Simulation summary

Sc3Fe4P4 (Immm, no. 71) by DFT-r2SCAN => average QTAIM atomic volume of Sc 10.1 Å3, average QTAIM atomic volume of Fe 11.8 Å3, average QTAIM atomic volume of P 19.0 Å3
CsHgScSe3 (Cmcm, no. 63) by r²SCAN+rVV10 => average QTAIM atomic volume of Cs 36.8 Å3, average QTAIM atomic volume of Hg 23.2 Å3, average QTAIM atomic volume of Sc 11.2 Å3, average QTAIM atomic volume of Se 34.4 Å3
BaOs2P2 (I4/mmm, no. 139) by DFT-r2SCAN => average QTAIM atomic volume of Ba 25.8 Å3, average QTAIM atomic volume of Os 18.7 Å3, average QTAIM atomic volume of P 18.8 Å3
DyIrSi3 (I4mm, no. 107) by DFT-r2SCAN => average QTAIM atomic volume of Dy 16.0 Å3, average QTAIM atomic volume of Ir 26.3 Å3, average QTAIM atomic volume of Si 14.2 Å3
KAgSe (P63/mmc, no. 194) by r²SCAN+rVV10 => average QTAIM atomic volume of K 20.2 Å3, average QTAIM atomic volume of Ag 25.2 Å3, average QTAIM atomic volume of Se 33.9 Å3
Zn(NO3)2 (R-3, no. 148) by DFT-r2SCAN => average QTAIM atomic volume of Zn 9.2 Å3, average QTAIM atomic volume of N 5.7 Å3, average QTAIM atomic volume of O 13.3 Å3
W2CrAl (Immm, no. 71) by DFT-r2SCAN => average QTAIM atomic volume of W 19.1 Å3, average QTAIM atomic volume of Cr 12.4 Å3, average QTAIM atomic volume of Al 8.3 Å3
Hf2Cu3Ga4 (Cmce, no. 64) by DFT-r2SCAN => average QTAIM atomic volume of Hf 15.2 Å3, average QTAIM atomic volume of Cu 14.1 Å3, average QTAIM atomic volume of Ga 15.8 Å3
Ba2Pt3O8 (R-3m, no. 166) by DFT-r2SCAN => average QTAIM atomic volume of Ba 25.6 Å3, average QTAIM atomic volume of Pt 14.1 Å3, average QTAIM atomic volume of O 13.2 Å3
Hf2Rh2Ag (P4/mbm) by DFT-r2SCAN => average QTAIM atomic volume of Hf 13.5 Å3, average QTAIM atomic volume of Rh 20.9 Å3, average QTAIM atomic volume of Ag 20.3 Å3
LaRu4P4 (P4/mmm) by DFT-r2SCAN => average QTAIM atomic volume of La 21.6 Å3, average QTAIM atomic volume of Ru 17.5 Å3, average QTAIM atomic volume of P 17.4 Å3
Ca2MgGeN (P4/mmm) by DFT-r2SCAN => average QTAIM atomic volume of Ca 13.7 Å3, average QTAIM atomic volume of Mg 7.0 Å3, average QTAIM atomic volume of Ge 43.6 Å3, average QTAIM atomic volume of N 20.8 Å3